formula; space group; system; theory; remark; result
CuPdTeO6; C2/c; -; r²SCAN; -; "Cu RMS displacement per axis at 298 K 0.083 angstrom; Pd RMS displacement per axis at 298 K 0.059 angstrom; Te RMS displacement per axis at 298 K 0.060 angstrom; O RMS displacement per axis at 298 K 0.078 angstrom"
InAlN2; I-42d; -; r²SCAN; signs depend on the cell's orientation; "piezoelectric charge coefficient d14 4.5 pC/N; piezoelectric charge coefficient d36 5.0 pC/N"
5H-CaAlSi; P-6m2; -; r²SCAN; -; "Ca-projected mean phonon frequency 161 cm^-1; Al-projected mean phonon frequency 252 cm^-1; Si-projected mean phonon frequency 253 cm^-1"
Gd7YO12; I2_12_12_1; -; r²SCAN; -; "E_above_hull 1 meV/atom; crystal binding energy relative to isolated atoms 7.06 eV per atom; mass per unit volume 7.33 g cm⁻³"
YNiGe3; Cmmm; -; r²SCAN; -; "square root of the mean-square Fermi velocity 0.70 ×10⁶ m/s; ω_log 13 meV; Allen–Dynes root-mean-square phonon frequency ω_2 16 meV; EPC constant λ × second moment of the phonon energy ⟨ω²⟩ 110 meV²; energy below which phonons contribute 50% of the EPC constant λ 12 meV; highest phonon energy ħω_max 39 meV"
ZnMn3Fe8O16; R3m; -; r2SCAN+U; -; net magnetic moment μ 0.89 μB/atom
SbSe2; C2/m; at 300 K; r2SCAN+rVV10; -; "median heat-carrier speed in the least thermally conductive direction 1.0 km s⁻¹; κ-weighted median phonon lifetime for transport along the least conductive direction 17 ps"
tetragonal CsAuCl3 perovskite; I4/mmm; at T = 300 K; r2SCAN+rVV10; -; "size of cubic forces relative to harmonic forces in per cent for classical thermal motion 23; % of heat-carrying phonon scattering from 4ph processes 23; tunnelling contribution as a percentage of thermal conductivity 22"
spinel AgIn5S8; -; -; HSE06 + SOC; -; "S (undoped, 600 K) -604 uV/K; S (undoped, 900 K) -396 uV/K"
BaGeO3 (barium metagermanate); P2_12_12_1; -; r²SCAN; -; "frequency of the most intense Raman mode 787 cm^-1; area % of the strongest Raman peak 27; Raman efficiency (strongest line) 93 ×10⁻⁹ per cm per sr; total Raman scattering efficiency S 340 ×10⁻⁹ per cm per sr; ⟨ε_∞⟩ 3.07"
Ba5Ru2O9Br2; P6_3/mmc; at T = 600 K; r²SCAN; -; "phonon frequency below which 50% of the heat is carried for a grain size of 100 nm 42 cm^-1; phonon frequency below which 90% of the heat is carried for a grain size of 100 nm 484 cm^-1"
1T-PtSe2; P-3m1; -; r2SCAN+rVV10; -; "Pt-projected mean phonon frequency 143 cm^-1; Se-projected mean phonon frequency 177 cm^-1"